Computed values

## monoclinic Ca3ScHf2As6 (space group C2/m, #12)
DFT-r2SCAN results
magnitude of e²qQ/h at the Hf site: 261 MHz
highest-frequency Hf NQR line: 55.8 MHz

## rhombohedral Ca3ScTa3N8 (space group R-3m, #166)
DFT-r2SCAN results
magnitude of e²qQ/h at the Sc site: 7.09 MHz
highest-frequency Sc NQR line: 1.52 MHz
electric field gradient Vzz at Ta: 23.6 ×10²¹ V/m²
quadrupole asymmetry parameter for tantalum: 0.22
magnitude of e²qQ/h at the Ta site: 1812 MHz
highest-frequency Ta NQR line: 386 MHz

## TbMnGe (space group Pnma)
DFT-r2SCAN results
magnitude of e²qQ/h at the Ge site: 26.7 MHz
highest-frequency Ge NQR line: 4.44 MHz

## triclinic C10H12N4OS (space group P-1, #2)
r2SCAN+rVV10 results
magnitude of e²qQ/h at the S site: 37.3 MHz
highest-frequency S NQR line: 19.1 MHz